monoclinic HfO2 (space group P21/c), F on O's site next to La on Hf's site, charge +1, spin 1/2, on the O site with 3 Hf at a mean 2.08 Å, about C1 symmetry, nucleus: F with 2 Hf at 2.08 to 2.23 Å and 1 La at 2.32 Å, part of the defect, 3.11 Å from the atom with the most spin by r2SCAN on HSE06 geometries -> net spin on the atom (in its Voronoi cell) 0.000 electrons
zircon (ZrSiO4), substitutional lanthanum impurity at the zirconium site, charge +1, spin 1, about C1 symmetry, nucleus: Si with 4 O at 1.60 to 1.65 Å, 1.65 Å from the atom with the most spin by HSE06 hybrid DFT (remark: the defect's images may have set the spin's place) -> net spin on the atom (in its Voronoi cell) -0.008 electrons, net s spin on the atom (in its PAW sphere) -0.003 electrons, net p spin on the atom (in its PAW sphere) -0.007 electrons, net d spin on the atom (in its PAW sphere) 0.001 electrons
cubic yttria (space group Ia-3), substitutional copper impurity at the yttrium site, charge -1, spin 1/2, on the Y site with 6 O at a mean 2.28 Å, about C1 symmetry, nucleus: Y with 6 O at 2.24 to 2.37 Å, 3.33 Å from the atom with the most spin by HSE06 hybrid DFT -> net spin on the atom (in its Voronoi cell) -0.001 electrons, net d spin on the atom (in its PAW sphere) -0.002 electrons
HZO (HfZrO4) (space group Pc), substitutional gallium impurity at the hafnium site complexed with a substitutional lanthanum impurity at the hafnium site, polar orthorhombic phase, Hf and Zr in alternate (001) planes, charge -1, spin 1/2, about C1 symmetry, nucleus: La with 8 O at 2.31 to 2.93 Å, part of the defect, 4.48 Å from the atom with the most spin by DD-PBE0 on HSE06 geometries (remark: this charge is never the stable one) -> net spin on the atom (in its Voronoi cell) 0.018 electrons
zinc blende SiGe, substitutional gold impurity at the silicon site, an ordered alloy, charge 0, spin 1/2, about Cs symmetry, nucleus: Ge with 3 Si at 2.35 to 2.43 Å and 1 Au at 2.47 Å, 3.9 Å from the atom with the most spin by HSE06 hybrid DFT (remark: not the lowest state that a search found; the ground state is unsure; sensitive to the k-mesh) -> net spin on the atom (in its Voronoi cell) -0.076 electrons, net s spin on the atom (in its PAW sphere) -0.008 electrons, net p spin on the atom (in its PAW sphere) -0.047 electrons, net d spin on the atom (in its PAW sphere) 0.004 electrons
4H-silicon carbide (space group P63mc), substitutional magnesium impurity at the silicon site complexed with a carbon self-interstitial, 4H polytype, charge +1, spin 1/2, on the quasi-cubic site of Si, about Cs symmetry, nucleus: Si with 4 C at 1.87 to 1.95 Å, 3.04 Å from the atom with the most spin, mean of 2 alike by r2SCAN on HSE06 geometries -> net spin on the atom (in its Voronoi cell) 0.016 electrons
wurtzite gallium nitride (space group P63mc), substitutional scandium impurity at the gallium site complexed with a nitrogen self-interstitial, charge +2, spin 1/2, about Cs symmetry, nucleus: Sc with 6 N at 2.02 to 2.40 Å, part of the defect, 2.36 Å from the atom with the most spin by PBEsol on HSE06 geometries -> net spin on the atom (in its Voronoi cell) 0.034 electrons
ZB indium phosphide, indium antisite on the phosphorus site, charge +2, spin 1, about C3v symmetry, nucleus: P with 4 In at 2.54 to 2.59 Å, 3.99 Å from the atom with the most spin, mean of 3 alike by DD-PBE0 on HSE06 geometries (remark: the ground state is unsure) -> net spin on the atom (in its Voronoi cell) 0.046 electrons
cassiterite (tin dioxide), substitutional nickel impurity at the tin site, charge -2, spin 1, about D2h symmetry, nucleus: Ni with 6 O at 2.08 to 2.09 Å, part of the defect and with the most spin by PBEsol on HSE06 geometries (remark: not a gapped ground state in this method) -> net spin on the atom (in its Voronoi cell) 1.688 electrons
zinc blende gallium arsenide, gallium antisite on the arsenic site complexed with a substitutional nitrogen impurity at the arsenic site, charge +1, spin 1/2, about C1 symmetry, nucleus: As with 4 Ga at 2.44 to 2.46 Å, 4.06 Å from the atom with the most spin by PBEsol on HSE06 geometries -> net spin on the atom (in its Voronoi cell) 0.032 electrons
α-quartz silica (space group P3221), substitutional cadmium impurity at the silicon site, charge -1, spin 1/2, about C1 symmetry, nucleus: Si with 4 O at 1.60 to 1.66 Å, 1.66 Å from the atom with the most spin by r2SCAN on HSE06 geometries -> net spin on the atom (in its Voronoi cell) -0.007 electrons
A-type lanthana, substitutional germanium impurity at the lanthanum site, charge 0, spin 1/2, about C3v symmetry, nucleus: La with 7 O at 2.36 to 2.76 Å, 3.91 Å from the atom with the most spin, mean of 6 alike by PBEsol on HSE06 geometries (remark: this charge is never the stable one) -> net spin on the atom (in its Voronoi cell) 0.007 electrons